First-principles data

When a C atom (in C13H17HfO; bonded to H, 2 C and Hf, and to Ru of the surface; one of 2 alike) of reacted Hf(MeCp)2Me(OMe) (split into C13H17HfO (on Ru) and CH3 (on Ru)) on clean (0001) surface of ruthenium (coverage 0.63 per nm²) is calculated with RPBE ΔSCF on r²SCAN+rVV10 geometries (remark: not checked against measurements; other products may be lower), the core-level C 1s binding-energy shift (relative to C bonded to H, 2 C and Hf in gaseous Hf(MeCp)2Me(OMe), a mean over 4 such atoms, after adding the adsorbate-free surface's work function) is -0.34 eV.

We ran r²SCAN ΔSCF on r²SCAN+rVV10 geometries on a C atom (in C10H16, which has no bond to the surface; bonded to 3 H and C; one of 5 alike) of reacted Sr(C5Me5)2 (split into C10H15Sr (on O) and C10H16 (with H from the slab, with no bond to the surface)) on (101) surface of α-cristobalite SiO2 with a single-silanol density of 4.9 nm⁻² (coverage 0.61 per nm²) (remark: not checked against measurements; other products may be lower) and found that its core-level C 1s binding-energy shift (relative to C bonded to 3 H and C in gaseous Sr(C5Me5)2) is 0.12 eV, its initial-state part of the C 1s shift (relative to C bonded to 3 H and C in gaseous Sr(C5Me5)2) is 0.51 eV and its final-state (screening) part of the C 1s shift (relative to C bonded to 3 H and C in gaseous Sr(C5Me5)2) is -0.39 eV.

When a C atom (in C9H17N2Zr; bonded to H, 2 C and Zr; one of 5 alike) of the adsorbed product of the step Ge-H* + ZrCp(NMe2)3 → Ge-Zr(C5H5)(NMe2)2* + HNMe2 on Ge(100)-(2×1), with one H on each dimer atom (coverage 0.78 per nm²) is calculated with HSE06 ΔSCF on r²SCAN+rVV10 geometries (remark: not checked against measurements; the product may have lower forms), the C 1s core-level shift (CLS) vs. C bonded to H, 2 C and Zr in gas-phase ZrCp(NMe2)3 is -0.20 eV.

We ran RPBE ΔSCF on r²SCAN+rVV10 geometries on a C atom (bonded to 2 H and 2 C; C-C 1.52 Å) of intact adsorbed BuNH2 on bare W(110) (coverage 0.88 per nm²) (remark: not checked against measurements) and found that its core-level C 1s binding-energy shift (relative to C bonded to 2 H and 2 C in gaseous BuNH2, 1.52 and 1.52 Å from its heavy neighbours, after adding the adsorbate-free surface's work function) is -0.78 eV.

We ran PBEsol ΔSCF on r²SCAN+rVV10 geometries on a C atom (in a molecule with no bond to the surface; bonded to 2 O and C) of intact adsorbed CF3COOH on (2×1)-reconstructed Si(100) surface with one Si–OH and one Si–H per dimer, all Si–OH on the same side of the row (coverage 0.85 per nm²) (remark: not checked against measurements; the surface is metastable, as it has a lower form; at best metastable, as a reacted form is lower; less sure, as electrons probably drifted into a level that the hole pulls down; a charge-transfer final state, so the main line may lie higher) and found that its ΔBE(C 1s) vs. C bonded to 2 O and C in CF3COOH(g) is -3.26 eV.

When a C atom (in C4H10N; bonded to 3 H and C; one of 2 alike) of the adsorbed product of the step SiH2(NEt2)2 → SiH2(NEt2)* + NEt2* on clean m-HfO2(-111) (coverage 0.76 per nm²) is calculated with r²SCAN ΔSCF on r²SCAN+rVV10 geometries (remark: not checked against measurements; the product may have lower forms), the core-level C 1s binding-energy shift relative to C bonded to 3 H and C in gaseous SiH2(NEt2)2 is -0.75 eV, the initial-state part of the C 1s shift (relative to C bonded to 3 H and C in gaseous SiH2(NEt2)2) is 0.31 eV and the final-state (screening) part of the C 1s shift (relative to C bonded to 3 H and C in gaseous SiH2(NEt2)2) is -1.06 eV.

When a C atom (in CH3; bonded to 3 H, and to Si of the surface) of reacted GaMe3 (split into C2H6Ga (on C) and CH3 (on Si)) on non-passivated (11-20) surface of 4H-SiC (coverage 0.93 per nm²) is calculated with r²SCAN ΔSCF on r²SCAN+rVV10 geometries (remark: not checked against measurements; other products may be lower), the C 1s core-electron binding energy shift (ΔCEBE) from C attached to 3 H and one Ga in gaseous Me3Ga is -0.87 eV, the initial-state contribution to the C 1s core-level shift relative to C bonded to 3 H and Ga in gaseous GaMe3 is 0.62 eV and the screening (final-state) component of the C 1s XPS shift relative to C bonded to 3 H and Ga in free Ga(CH3)3 molecules is -1.49 eV.

When a C atom (in a molecule with no bond to the surface; bonded to H, 2 C and Zr; one of 5 alike) of intact adsorbed ZrCp(NMe2)3 on surface-hydroxylated (0001) α-Al2O3 (areal density of bridging OH = 15.3 nm⁻²) (coverage 0.73 per nm²) is calculated with HSE06 ΔSCF on r²SCAN+rVV10 geometries (remark: not checked against measurements), the C 1s core-level shift (CLS) vs. C bonded to H, 2 C and Zr in gas-phase ZrCp(NMe2)3 is -0.98 eV.

We ran HSE06 ΔSCF on r²SCAN+rVV10 geometries on a C atom (in C2H3O2; bonded to 2 O and C) of the adsorbed product of the step OH* + AcOH → OAc* + H2O on hydroxyl-terminated bixbyite In2O3(111) with 3.4 bridging OH groups per square nanometer (coverage 0.56 per nm²) (remark: not checked against measurements; the product may have lower forms; less sure, as electrons probably drifted into a level that the hole pulls down) and found that its ΔBE(C 1s) vs. C bonded to 2 O and C in AcOH(g) is -2.20 eV.

We ran RPBE ΔSCF on r²SCAN+rVV10 geometries on a C atom (in C2H5; bonded to 3 H and C) of the adsorbed product of the step GaEt3 → GaEt2* + Et* on clean TiN(100) (coverage 0.86 per nm²) (remark: not checked against measurements; the product may have lower forms) and found that its C 1s core-level shift vs. C bonded to 3 H and C in gaseous TEGa (adsorbate-free surface work function added) is -2.56 eV.

When a C atom (bonded to 3 H and Si, and to Al of the surface) of intact adsorbed SiMe3(NMe2) on AlN(0001) slab with three F adatoms per four first-layer Al atoms (coverage 1.00 per nm²) is calculated with PBEsol ΔSCF on r²SCAN+rVV10 geometries (remark: not checked against measurements; the slab has an unscreened polarization field; a bond of the surface opens), the C 1s binding energy shift vs. C bound to 3 H and Si in gas-phase DMATMS is 0.62 eV.

We ran r²SCAN ΔSCF on r²SCAN+rVV10 geometries on a C atom (bonded to 3 H and F) of intact adsorbed CH3F on clean (110) surface of molybdenum (coverage 0.89 per nm²) (remark: not checked against measurements) and found that its vacuum-referenced C 1s BE shift (adsorbate-free substrate's work function added) from the gas-phase CH3F value for C with bonds to 3 H and F is -1.87 eV, its initial-state part of the C 1s shift (relative to C bonded to 3 H and F in gaseous CH3F, after adding the adsorbate-free surface's work function) is 1.18 eV and its final-state (screening) part of the C 1s shift (relative to C bonded to 3 H and F in gaseous CH3F, after adding the adsorbate-free surface's work function) is -3.05 eV.

When a C atom (in C2H6N; bonded to 3 H and N; one of 2 alike) of the adsorbed product of the step Ta(NMe2)5 → Ta(NMe2)4* + NMe2* on clean (111) surface of copper (coverage 1.14 per nm²) is calculated with r²SCAN ΔSCF on r²SCAN+rVV10 geometries (remark: not checked against measurements; the product may have lower forms; the hole is probably overscreened in this small cell), the C 1s XPS chemical shift vs. C bonded to 3 H and N in gas-phase Ta[N(CH3)2]5 (adsorbate-free surface work function added) is -0.49 eV and the final-state (screening) part of the C 1s shift (relative to C bonded to 3 H and N in gaseous Ta(NMe2)5, after adding the adsorbate-free surface's work function) is -2.18 eV.

We ran HSE06 ΔSCF on r²SCAN+rVV10 geometries on a C atom (bonded to 3 H and O) of intact adsorbed MeOH on fluorinated (110)-oriented rutile TiO2 with surface F densities of 5.2 nm⁻² (terminal) and 5.2 nm⁻² (bridging) (coverage 0.87 per nm²) (remark: not checked against measurements; one of several forms of this termination; the surface is metastable, as it has a lower form) and found that its C 1s binding energy shift relative to C bonded to 3 H and O in gas-phase methanol is 0.50 eV.

We ran PBEsol ΔSCF on r²SCAN+rVV10 geometries on a C atom (in C6H18N3Ti; bonded to 3 H and N; one of 6 alike) of the adsorbed product of the step Ti(NMe2)4 → Ti(NMe2)3* + NMe2* on clean (111) surface of nickel (coverage 1.20 per nm²) (remark: not checked against measurements; the product may have lower forms; the hole is probably overscreened in this small cell; a charge-transfer final state, so the main line may lie higher) and found that its core-level C 1s binding-energy shift (relative to C bonded to 3 H and N in gaseous Ti(NMe2)4, a mean over 8 such atoms, after adding the adsorbate-free surface's work function) is 0.46 eV.

We ran HSE06 ΔSCF on r²SCAN+rVV10 geometries on a C atom (bonded to 3 H and N; C-N 1.49 Å; one of 7 alike) of intact adsorbed Sn(NMe2)4 on clean (0001) surface of β-Si3N4 (coverage 0.67 per nm²) (remark: not checked against measurements; the surface is metastable, as it has a lower form) and found that its ΔBE(C 1s) relative to C bound to 3 H and N in TDMASn vapor is 0.57 eV.